Computed values

CuAlTe2 (I-42d), (110) surface, 8.6 Å film
functional: SevenNet-0 (machine-learned potential)
surface energy: 0.3 J/m²

Sb2Te3 (R-3m), sheet, 2 layers
functional: PBEsol+D3(BJ)
ionization potential: 4.7 eV

ordered WS0.5Se0.5Te (P3m1, trigonal), As_S center, 1 out of 4
functional: rev-vdW-DF2
remark: doubtful: the moment doesn't fit the electron count, so bands are partly filled on this k-mesh
net spin moment of the cell: 0.553 μB
largest spin moment on one atom: 0.066 μB

ordered HfSe0.25S1.75 (P3m1, trigonal)
functional: LDA
hole mass (harmonic mean over directions): 0.614 m_e

6H-CdI2 (P3m1, trigonal)
functional: r2SCAN+D4
remark: doubtful: it includes the strain energy of another functional's geometry
formation energy: -0.9 eV per atom
observed: CdI2 (phase not stated): formation enthalpy = -48 kcal/mol (298 K)

Zr2IrAuSn2 (R3m, rhombohedral), (11-20) facet, d_slab = 4.5 Å
functional: LDA
surface energy: 1.9 J/m²

IrCoCdSi (P4mm, tetragonal), (110) facet, d_slab = 8.0 Å
functional: PBEsol
density of states within about 0.2 eV of the Fermi level: 0.708 states/eV per atom
spin polarisation near the Fermi level: -32.73 %
largest spin moment on one atom: 0.689 μB

AgAuCu3Al5 (Cm, monoclinic)
functional: PBE
calculated band gap: 0.0 eV

PbSb2O6-type CaSb2O6 (P-31m, trigonal), N_O center, dopant: N, 16.7%
functional: r²SCAN
remark: doubtful
largest spin moment on one atom: 0.710 μB

FeBC (P63mc, hexagonal), (10-10) facet, d_slab = 7.1 Å
functional: PBEsol
remark: doubtful: the cells may differ in a second way, such as a distortion that only some of them made, so their differences needn't come from the stated change
work function: 4.1 eV

Sn2PbGeSi4O16 (Cm, monoclinic)
functional: r²SCAN
mean electron effective mass: 0.35 electron masses

3R-CuInO2, neutral Cu_In center, 28-atom supercell
functional: PBEsol
net spin moment of the cell: 2 μB
largest spin moment on one atom: 0.705 μB

AlB2-type ThAl2, (11-20) facet, d_slab = 8.8 Å
functional: r²SCAN
surface energy: 1.6 J/m²

ordered Ba0.5Ca0.5Si2 (C2221, orthorhombic)
functional: BLYP
density of states within about 0.4 eV of the Fermi level: 0.205 states/eV per atom

GaCl3 (C2/m, monoclinic)
functional: PBE+D3(BJ)
mean distance from Ga to its 6 nearest neighbours: 2.385 Å

GaS (Pnnm, orthorhombic)
functional: PBEsol
mean electronic relative permittivity: 8.830
long-wavelength refractive index (mean over directions): 2.972
observed: GaS (P63/mmc): refractive index = 2.715 (at 633 nm); GaS (hexagonal, P63/mmc): electronic permittivity = 5.3 (along c)